First-principles data

compound & symmetry & case & method & calculated electronic band gap [eV] \\
\hline
Pt$_3$Li$_2$ & P-3m1, no. 164 & on the lattice of Pt3Ag2 & HSE06 hybrid DFT & 0.0 \\
Ti2NbGe2Si4 & C222 & - & optPBE-vdW & 0.0 \\